Simulation summary

| Crystal | Case | Theory | Remark | Quadrupole coupling C_Q of ⁷¹Ga [MHz] |
|---|---|---|---|---|
| InGaZnO4 (amorphous, quench rate = 270 K/ps) | Ga atom (bonded to 4 O; 3.91 Å from the defect) at an O vacancy holding two H (charge +2; as one H on metal and a hydroxyl; the missing O was bonded to 2 Ga and 1 Zn; nearest metals Ga at 1.8 Å, Zn at 1.9 Å, Ga at 2.4 Å, In at 2.8 Å and Zn at 3.6 Å) | LAK on r²SCAN geometries | such values missed their lab check; a learned potential made the glass; includes a lasting rearrangement of the glass; the sign means little, as η is near 1 | -6.4 |